Computed values

At the r²SCAN+rVV10 level, Pca2₁ Hf0.5Zr0.5O2 (clamped to the polar phase's (101) plane at +2% biaxial strain, in its own lowest orientation, one quasi-random Hf16Zr16O64 cell) shows an average Bader charge per Hf atom of 2.74 e, an average Bader charge per Zr atom of 2.69 e and an average Bader charge per O atom of -1.36 e.